DFT results

A C atom (bonded to 3 H and C; one of 2 alike) of intact adsorbed iPrOH on bare NiSi(010), in the setting Pnma, whose b is the shortest axis (coverage 0.89 per nm²) was studied in r2SCAN on r2SCAN+rVV10 geometries (remark: the thin slab distorts; the surface is metastable, as it has a lower form; the hole is probably overscreened in this small cell), where its net Bader charge of the core-ionized carbon atom, core-hole charge included equals -1.10 e and its gain in QTAIM electron population of the adsorbate due to the core hole (exaggerates the charge transfer) equals 0.31.
Within HSE06 on r2SCAN+rVV10 geometries, zb-ZnO:Cd with Cd on 50% of cation sites (no applied stress, one SQS realization with cell contents Zn24Cd24O48) (remark: not checked against measurements) is found to have a VBO vs. wurtzite phase, anion-site alignment of -0.01 eV and a conduction band edge position relative to the wurtzite conduction band edge, aligned at the anions of -0.11 eV.
An O atom (neighbours Ga at 1.83 Å (which has 4 O), Ga at 1.92 Å (4 O), Zn at 2.12 Å (5 O)) in amorphous InGaZnO4 (defect-free, quenched sample 2, 1 eV broadening, energy scale calibrated to ZnO's measured peak) was studied in LAK with a full core hole on r2SCAN geometries (remark: such values missed their lab check; a learned potential made the glass), where its rising-edge energy at 0.25 Mb in the O K-edge absorption spectrum equals 532.15 eV, its O K-edge XAS centroid (528–548 eV) equals 538.32 eV, its O K-edge XAS peak position (1st of 3 peaks) equals 535.4 eV, its hν at the 2nd of 3 O K-edge absorption maxima equals 539.4 eV and its position of the 3rd of 3 oxygen K-edge X-ray absorption peaks equals 546.2 eV.
Within transition-state theory on HSE06-D3(BJ)//r2SCAN+rVV10, the reaction Si2H6(g) → Si2H5* + H* (dissociative adsorption) at neighbouring atoms of two dimers in one row (bare Si and bare Si) on clean silicon (001) surface with a 2×1 reconstruction (A = 2.36 nm² per surface cell) (remark: r2SCAN+rVV10 missed its lab check on barriers) is found to have a log10 of the surface reaction rate constant in s⁻¹, starting from the adsorbed state, at 1000 °C of 10.7.
Within RPBE//r2SCAN+rVV10, the removal of one surface atom as TiCl4(g) on initially bare anatase TiO2(101), after replacing 2.6 O per nm² by 2 Cl each (1.16 nm² cell) (remark: not checked against measurements; an upper bound) is found to have a ΔE_removal at the most favorable site found, with any ligands drawn from the surface of 2.61 eV.
Within r2SCAN, Hf on Ga's site in zinc-blende GaAs (F-43m) (charge +1, atom: As with 4 Ga at 2.45 to 2.46 Å, 4.7 Å from the defect) is found to have an As Bader charge q (ground state) of -0.66 e and a Bader charge difference Δq of As (defective minus pristine crystal) of 0.01 e.
Within rev-vdW-DF2 with HSE06 band edges, a cerium atom occupying a hafnium lattice site (Ce(Hf)) in m-hafnium dioxide (Δμ_i = 0 for all elements, relative to the elemental phases) (remark: not checked against measurements) is found to have a defect formation energy E^f for a mid-gap Fermi level of 1.20 eV and a favored charge state for the Fermi level at the gap center of 0.00 e.
An oxygen interstitial (O(i)) in monoclinic zirconium oxide (charge -2, atom: Zr with 8 O at 2.06 to 2.39 Å, 2.1 Å from the defect) was studied in r2SCAN, where its Zr Bader charge q (ground state) equals 2.63 e and its Bader charge difference Δq of Zr (defective minus pristine crystal) equals -0.03 e.
An O atom (bonded to 2 In and 2 Zn; 3.45 Å from the defect) at interstitial H (charge -1; as H on metal; nearest metals Zn at 1.7 Å, In at 1.8 Å, Zn at 2.6 Å, Zn at 3.1 Å and Ga at 3.2 Å) in a-In–Ga–Zn–O with cation ratio In:Ga:Zn = 5:1:3 was studied in HSE06 on r2SCAN geometries (remark: such values missed their lab check; a learned potential made the glass; usually not the lowest form at this charge), where its nuclear quadrupole coupling constant C_Q of ¹⁷O equals 3.33 MHz.
the aqueous cleavage of the In-P bond of In(OH)2(H2O)-PH2 (a cluster model of InP) by water (1 further explicit water, in pure water, hydrolysis) was studied in ωB97M-V/C-PCM//B3LYP-D4 (remark: this method missed its lab check; the change with temperature is unreliable; the metal has fewer neighbors than in many solids, so may react far more easily than its film; the metal may hold too few waters; ωB97M-V's barriers on metals are below measured ones), where its log10 of the reaction rate per bond in 1/s from the Eyring equation for pure water at 80 °C equals -2.2 and its log10 of the reaction rate per bond in 1/s from the Eyring equation for pure water at 160 °C equals -0.9.
The reaction Si-O + HCl → Si-Cl + H-O of one molecule with one Si-O bond in Si2N2O in the amorphous state (single site chosen for a low-energy TS and product: bond length 1.63 Å, Si under attack bound to 3 O and 1 N, departing O bound to 2 Si with a bond angle of 120°) was studied in PBE0-D3(BJ) on r2SCAN+rVV10 geometries (remark: barely checked against measurements; a learned potential made the glass; probably about 0.2 eV too low, to judge by coupled cluster on molecules; the attacked bond doesn't fully break), where its transition-state energy relative to the gas-phase molecule and pristine glass equals 0.33 eV and its E_TS − E(lowest state of the molecule beside the bond) equals 0.40 eV.
A C atom (bonded to 2 O, and to 2 Mo of the surface) of intact adsorbed CO2 on Mo(110), with half a layer of O in threefold hollows (2×1) (coverage 0.89 per nm²) was studied in RPBE ΔSCF on r2SCAN+rVV10 geometries (remark: not checked against measurements), where its C 1s BE shift from C with 2 bonded O neighbors in CO2 vapor (WF of the adsorbate-free surface added) equals -6.25 eV.
A platinum atom occupying a silicon lattice site (Pt(Si)) in beta-trisilicon tetranitride (total magnetization (μB): 0 for q = 0, 1 for q = -1) was studied in HSE06 (remark: such values missed their lab check), where its emission bandwidth at 0 K for electron capture by a center of charge 0 equals 0.43 eV and its photoluminescence linewidth at 0 K for recombination of a valence-band hole with the defect in charge state -1 equals 0.44 eV.
the gas-phase dissociation SbCl2Br → SbCl2 + Br was studied in B2GP-PLYP-D3(BJ)//ωB97X-D3(BJ) (remark: not checked against measurements), where its energy required to break the bond at T = 0 K equals 2.79 eV.
Within HSE06 on r2SCAN+rVV10 geometries, polar orthorhombic (Pca21) Hf0.5Zr0.5O2 (film orientation (001), biaxial strain -1%, one Hf16Zr16O64 SQS, switching path: uniform, via Pbcm, oxygen through the cation planes) is found to have a calculated band gap (at the transition state) of 5.7 eV.
the (100) surface of polar orthorhombic (Pca21) Hf0.5Zr0.5O2 (polar axis c, bare, lowest termination found) was studied in r2SCAN+rVV10 (remark: not checked against measurements), where its surface energy equals 1.88 J/m².
a shorted capacitor of polar (Pca21) Hf0.5Zr0.5O2 (001) between Mo(110) electrodes (8 cation planes thick, ordered alloy, bcc Mo strained to fit the film, abrupt single-domain model, polarization counted from cubic fluorite, with 1/6 O added for each outermost cation at its top interface, polarized away from the top interface) was studied in RPBE on r2SCAN+rVV10 geometries (remark: not checked against measurements), where its electric field in the film perpendicular to the interfaces (positive in the polarisation direction) equals 0.4 MV/cm.
Within ωB97M-V/C-PCM//B3LYP-D4, the Si–Si oxidation reaction between the ClO⁻ anion and the Si(SiH3)2(OH)–SiH3 molecular cluster model of silicon in water (explicit solvation by 3 extra waters, 1 molar etchant, oxidation in more than one elementary step) (remark: this method missed its lab check) is found to have a Gibbs free energy barrier at 25 °C (largest rise from the reactants or any preceding minimum) of 39.4 kJ mol⁻¹ and a per-bond log10 TST rate (rate in s⁻¹) for 1 M etchant at T = 25 °C of 5.9.
Within scalar-relativistic Hartree-Fock, the calcium–zirconium neutral-atom pair in isolation (lowest potential curve found, separated-atom asymptote set to zero) (remark: not checked against measurements) is found to have a two-body interaction energy at 1.2 Å separation of 63.32 eV, a two-body interaction energy at 1.3 Å separation of 44.05 eV, a two-body interaction energy at 1.4 Å separation of 30.99 eV, a two-body interaction energy at 1.5 Å separation of 21.95 eV, a two-body interaction energy at 1.6 Å separation of 15.64 eV and a two-body interaction energy at 1.8 Å separation of 8.145 eV.
the gas-phase reaction YCp2(NCO) → YCp2 + NCO was studied in r2SCAN-D4//PBE0-D3(BJ) (remark: not checked against measurements), where its enthalpy of bond dissociation at 298 K equals 518.5 kJ mol⁻¹.
Rh(C2H4)2Cp adsorbed on Rh(211) precovered with 15.7 H per nm² (in-plane cell area 1.78 nm²) was studied in r2SCAN+rVV10//rev-vdW-DF2 (remark: the same calculation in rev-vdW-DF2 missed its lab check on clean surfaces; the slab's lower magnetic state isn't used), where its formation energy (against Rh(C2H4)2Cp(g)) equals -1.11 eV.
the Si-terminated MoSi2(10-11) slab (hexagonal bulk structure) with SiHCl2 adsorbed was studied in rev-vdW-DF2 (remark: this method missed its lab check; some starts fell apart, so it may be short-lived), where its E_form (ref. HCl(g), SiH4(g), H2(g)) equals -2.30 eV.
The model's 16 N atoms bonded to two Al and two Ga in the Al0.25Ga0.75N in a stack of Al0.25Ga0.75N(0001) with an overlayer of Al2O3 was studied in PBEsol on HSE06 geometries (remark: atoms' shifts narrowly missed their lab check; one small model of the interface; the glass has partly ordered), where its mean initial-state N 1s binding energy shift relative to the average in the Al0.25Ga0.75N interior equals -0.23 eV, its lowest value of the initial-state N 1s core-level shift (CLS) with the mean line inside the Al0.25Ga0.75N set to zero equals -0.42 eV and its max. initial-state N 1s CLS (vs. Al0.25Ga0.75N-interior average) equals 0.03 eV.
Within r2SCAN+rVV10, one CO molecule on a substrate-free single-layer h-BN nanosheet with a triangular N-centered tetravacancy lined by 6 O atoms in place of the original rim atoms (at the vdW adsorption minimum) is found to have a shortest distance from the molecule's O to the sheet's O of 3.16 Å, a minimum distance between O of the molecule and B of the sheet of 3.42 Å, a O-C bond length in the molecule of 1.135 Å, a maximum displacement d_max of any atom in the sheet of 0.10 Å and a M_tot (spin) of 0.00 μB.
Within HSE06, a silicon atom occupying a phosphorus lattice site (Si(P)) in zinc blende aluminium phosphide (remark: not checked against measurements) is found to have an ε(+/0) − E_v of 0.22 eV, an E_c − ε(+/0) of 2.07 eV, an ε(0/−) − E_v of 0.74 eV and an E_c − ε(0/−) of 1.54 eV.
Within B3LYP-D4/C-PCM, the first transition state in the aqueous cleavage of the Si-N bond of Si(NH2)3-NHSi(NH2)3 (a cluster model of silicon nitride) by HF with H3O⁺ (3 further explicit waters, etchant at 1 mol/L, its parts already together, associative path; at this point: Si-F forms) is found to have a d(Si–N) for the bond to the leaving group of 1.716 Å, an imag. freq. (abs. value) of 148 1/cm, an incipient Si–F bond length of 2.338 Å and an angle between the forming bond and the leaving-group bond of 80 degrees.
CsCl-type IrAl(110) roughened by a compact island of about half a monolayer of its own atoms (101 Å² surface cell) was studied in PBEsol with spin–orbit coupling + Boltzmann transport (remark: the same calculation in r2SCAN missed its lab check on pure metals; a wider cell would probably scatter more), where its 1 - p (0 for a specular surface) equals 0.413, its thickness-normalized surface resistivity contribution, Δρ·t per surface, thick film, current-direction average equals 17.90 μΩ cm nm, its dρ/d(1/t) per surface in the thick-film limit, J ∥ [001] equals 16.95 μΩ cm nm and its dρ/d(1/t) per surface in the thick-film limit, J ∥ [1-10] equals 18.79 μΩ cm nm.
The reaction Ge2H6(g) → GeH3* + GeH3* (dissociative adsorption; GeH3 goes to the Ga atom and GeH3 to the Si atom) at the two atoms of one dimer (bare Si and bare Ga) on otherwise H-covered Si(001)-2×1 (2.36 nm² cell) was studied in transition-state theory on HSE06-D3(BJ)//r2SCAN+rVV10 with a ωB97M-V cluster correction (remark: r2SCAN+rVV10 missed its lab check on barriers), where its log10 of the surface reaction rate constant in s⁻¹, starting from the adsorbed state, at 800 °C equals 9.2 and its log10 of the surface reaction rate constant in s⁻¹, starting from the adsorbed state, at 1000 °C equals 9.8.
gaseous In(OH)3 (name: trihydroxoindium) was studied in ωB97X-D3(BJ), where its zero-point vibrational energy (ZPVE) equals 1.074 eV, its ω_min (harmonic) equals 114 1/cm and its max. harmonic vib. freq. equals 3894 1/cm.
the potassium–yttrium neutral-atom pair in isolation (head-on impact, CM-frame energies, lowest electronic state obtained) was studied in scalar-relativistic PBE0 (remark: not checked against measurements), where its minimum interatomic separation R_min in a collision at 1 eV equals 2.445 Å, its minimum interatomic separation R_min in a collision at 3 eV equals 2.109 Å, its minimum interatomic separation R_min in a collision at 10 eV equals 1.748 Å, its minimum interatomic separation R_min in a collision at 30 eV equals 1.424 Å, its minimum interatomic separation R_min in a collision at 100 eV equals 1.086 Å and its minimum interatomic separation R_min in a collision at 300 eV equals 0.815 Å.
Within r2SCAN, nitrogen on oxygen's site with extra fluorine near the interface of amorphous SiO2 on amorphous InGaZnO4, model 2 (3.5 Å deep in a-InGaZnO4, measured from interface 1) (remark: one site in one model; one charge is only metastable; the glass itself may hold the carrier; includes a wider rearrangement of the stack; an unsure charge correction; the same calculation in HSE06 missed its lab check) is found to have a (+3/+2) charge transition level above the VBM of amorphous InGaZnO4 of 1.62 eV.
Within PBEsol, HfO2:(Nb,N) in the polar Pca2₁ phase, 12.5% cation-site Nb and 6.25% anion-site N (σ = 0, Hf28Nb4O60N4 SQS (one configuration), homogeneous P reversal through P4_2/nmc) (remark: the same calculation in r2SCAN+rVV10 missed its lab check; the tetragonal structure is distorted; real films switch at far lower fields) is found to have a homogeneous-switching coercive field from the path's steepest slope, forward of 16.2 MV/cm and an ideal coercive field from the steepest point of the switching energy profile, backward of 16.3 MV/cm.